- MnRh (Pm-3m): GGA-PBE total magnetic moment per atom 2.04 μB/atom
- Er₂PrCo₂Ge₂ (Pbcm): GGA-PBE E_f -0.57 eV per atom
- Sn₄SSe₂Te (Cm): GGA-PBE (remark: doubtful) CBM effective mass 0.14 m₀
- GaSbP₂ (Ima2): PET-MAD-S 1.6 (machine-learned potential) average volume per atom 22.5 Å³ per atom
- Ga3AlAs4 (Cm): GFN1-xTB (tight binding) average volume per atom 23.4 Å³ per atom
- Al₃PAs₂ (Imm2), +2% uniaxial strain along [010]: DFT-LDA CBM effective mass 0.35 m₀
- InGaAlP3 (Cm), -0.8% biaxial strain in the (100) plane: r²SCAN CBM effective mass 0.35 m₀
- HgZn₅Te₆ (Cm), -1% biaxial strain in the (100) plane: r²SCAN directional harmonic mean hole mass ⟨1/m_h*⟩⁻¹ 0.211 m₀, strain-induced change in total energy 1.980 meV/atom, average in-plane stress (tensile positive) -1.035 GPa
- wurtzite AlP (P6₃mc), -2.4% biaxial strain in the (11-20) plane: WC average volume per atom 20.1 Å³ per atom
- SnSiAs₂ (P3m1): LAK DOS near E_F (about ±0.2 eV) 0.450 states/eV per atom, mean magnitude of the group velocity on the Fermi surface 6.060 10⁵ m/s
- Si3Ge5 (Pmm2): PET-OMat-S (machine-learned potential) frequency of the lowest Γ-point optical mode (negative values denote imaginary frequencies) 82.53 cm-1
- SnSiO₄ (P4̄2₁m), on the lattice of SnGeO4: PET-MAD-S 1.6+D3(BJ) (machine-learned potential) isotropic shear modulus μ (Hill approximation) 113.8 GPa, Hill-averaged Young's modulus 273.0 GPa, c11 219.8 GPa, c12 65.26 GPa, c13 113.6 GPa, c33 440.3 GPa
- AgCo₇O₈ (R3̄m): PBE+U largest local magnetic moment (spin contribution) 2.655 μ_B
- Ti₂PtPdSi₄ (Pm), -2.4% biaxial strain in the (100) plane: rVV10 calculated electronic band gap 0.00 eV
- MoIrCoNi (Pmmm): GGA-PBE DOS near E_F (about ±0.2 eV) 1.113 states/eV per atom, mean magnitude of the group velocity on the Fermi surface 2.308 10⁵ m/s
- Co2SSb2O (Pm), +0.75% biaxial strain in the (010) plane: GGA-PBE cell parameter a 4.736 angstrom, b 3.547 angstrom, c lattice constant 5.764 angstrom, ρ 7.024 g/cc, mean nearest-neighbor separation 2.226 angstrom, minimum distance from S to its nearest neighbors 2.224 angstrom